Au3ScO6 (gold scandium oxide) in No. 2 was studied in r²SCAN, where its per-axis rms displacement of Au atoms from equilibrium at 298 K equals 0.069 Å, its per-axis rms displacement of Sc atoms from equilibrium at 298 K equals 0.079 Å and its per-axis rms displacement of O atoms from equilibrium at 298 K equals 0.098 Å. Ba(PF6)F in No. 2 was studied in r²SCAN, where its per-axis rms displacement of Ba atoms from equilibrium at 298 K equals 0.116 Å, its per-axis rms displacement of P atoms from equilibrium at 298 K equals 0.114 Å and its per-axis rms displacement of F atoms from equilibrium at 298 K equals 0.154 Å. In2GeTe in No. 122 was studied in r²SCAN+rVV10, where its per-axis rms displacement of In atoms from equilibrium at 298 K equals 0.132 Å, its per-axis rms displacement of Ge atoms from equilibrium at 298 K equals 0.123 Å and its per-axis rms displacement of Te atoms from equilibrium at 298 K equals 0.116 Å. Within r²SCAN, AgZn2InS4 (silver zinc indium sulfide) in No. 121 is found to have a per-axis rms displacement of Ag atoms from equilibrium at 298 K of 0.153 Å, a per-axis rms displacement of Zn atoms from equilibrium at 298 K of 0.114 Å, a per-axis rms displacement of In atoms from equilibrium at 298 K of 0.106 Å and a per-axis rms displacement of S atoms from equilibrium at 298 K of 0.104 Å. Within r²SCAN+U, CrSnF4 (chromium tin fluoride) in No. 15 is found to have a per-axis rms displacement of Cr atoms from equilibrium at 298 K of 0.106 Å, a per-axis rms displacement of Sn atoms from equilibrium at 298 K of 0.126 Å and a per-axis rms displacement of F atoms from equilibrium at 298 K of 0.138 Å. Within r²SCAN, Ta4Ir5Sb5 (tantalum iridium antimonide) in No. 82 is found to have a per-axis rms displacement of Ta atoms from equilibrium at 298 K of 0.056 Å, a per-axis rms displacement of Ir atoms from equilibrium at 298 K of 0.059 Å and a per-axis rms displacement of Sb atoms from equilibrium at 298 K of 0.064 Å. Within r²SCAN, ZnP2S6 in No. 15 is found to have a per-axis rms displacement of Zn atoms from equilibrium at 298 K of 0.128 Å, a per-axis rms displacement of P atoms from equilibrium at 298 K of 0.096 Å and a per-axis rms displacement of S atoms from equilibrium at 298 K of 0.121 Å. Within r²SCAN, La3CoGaS7 in P63 is found to have a per-axis rms displacement of La atoms from equilibrium at 298 K of 0.095 Å, a per-axis rms displacement of Co atoms from equilibrium at 298 K of 0.104 Å, a per-axis rms displacement of Ga atoms from equilibrium at 298 K of 0.094 Å and a per-axis rms displacement of S atoms from equilibrium at 298 K of 0.097 Å. Within r²SCAN, ZnBeS2 (zinc beryllium sulfide) in No. 122 is found to have a per-axis rms displacement of Zn atoms from equilibrium at 298 K of 0.093 Å, a per-axis rms displacement of Be atoms from equilibrium at 298 K of 0.091 Å and a per-axis rms displacement of S atoms from equilibrium at 298 K of 0.079 Å. Nb2FeNiSn2 intermetallic in No. 122 was studied in r²SCAN, where its per-axis rms displacement of Nb atoms from equilibrium at 298 K equals 0.061 Å, its per-axis rms displacement of Fe atoms from equilibrium at 298 K equals 0.061 Å, its per-axis rms displacement of Ni atoms from equilibrium at 298 K equals 0.064 Å and its per-axis rms displacement of Sn atoms from equilibrium at 298 K equals 0.063 Å. rock-salt TbN was studied in r²SCAN, where its per-axis rms displacement of Tb atoms from equilibrium at 298 K equals 0.060 Å and its per-axis rms displacement of N atoms from equilibrium at 298 K equals 0.071 Å. Within r²SCAN+U, Ba2InMoO6 (barium indium molybdenum oxide) in No. 139 is found to have a per-axis rms displacement of Ba atoms from equilibrium at 298 K of 0.080 Å, a per-axis rms displacement of In atoms from equilibrium at 298 K of 0.056 Å, a per-axis rms displacement of Mo atoms from equilibrium at 298 K of 0.054 Å and a per-axis rms displacement of O atoms from equilibrium at 298 K of 0.096 Å. Within r²SCAN, BiScO3 (bismuth scandium oxide) in No. 161 is found to have a per-axis rms displacement of Bi atoms from equilibrium at 298 K of 0.086 Å, a per-axis rms displacement of Sc atoms from equilibrium at 298 K of 0.074 Å and a per-axis rms displacement of O atoms from equilibrium at 298 K of 0.092 Å. Within r²SCAN+rVV10, Cs2AgSbCl6 double perovskite in Fm-3m is found to have a per-axis rms displacement of Cs atoms from equilibrium at 298 K of 0.180 Å, a per-axis rms displacement of Ag atoms from equilibrium at 298 K of 0.128 Å, a per-axis rms displacement of Sb atoms from equilibrium at 298 K of 0.113 Å and a per-axis rms displacement of Cl atoms from equilibrium at 298 K of 0.191 Å. SrMg2Bi2 intermetallic in No. 164 was studied in r²SCAN+rVV10, where its per-axis rms displacement of Sr atoms from equilibrium at 298 K equals 0.113 Å, its per-axis rms displacement of Mg atoms from equilibrium at 298 K equals 0.117 Å and its per-axis rms displacement of Bi atoms from equilibrium at 298 K equals 0.102 Å. Ba3ScRhO6 (barium scandium rhodium oxide) in No. 167 was studied in r²SCAN, where its per-axis rms displacement of Ba atoms from equilibrium at 298 K equals 0.078 Å, its per-axis rms displacement of Sc atoms from equilibrium at 298 K equals 0.066 Å, its per-axis rms displacement of Rh atoms from equilibrium at 298 K equals 0.059 Å and its per-axis rms displacement of O atoms from equilibrium at 298 K equals 0.083 Å.